First-principles data

At the LDA level, ScPt2Ga4 (R-3m) shows a DOS near EF (about ±0.2 eV) of 0.242 states/eV per atom. According to optB88-vdW, Ti3MoC4 (R-3m) has a DOS near EF (about ±0.2 eV) of 0.304 states/eV per atom. At the HSE06 level, the Cd-Sc-Ag compound CdSc2Ag (P4/mmm) (using the CdY2Ag cell parameters) shows a DOS near EF (about ±0.2 eV) of 0.680 states/eV per atom and an average electron speed at the Fermi level of 5.019 10⁵ m/s. At the LDA level, the Zn-Ga compound Zn3Ga (I4/mmm) shows a DOS near EF (about ±0.2 eV) of 0.291 states/eV per atom and an average electron speed at the Fermi level of 14.14 10⁵ m/s.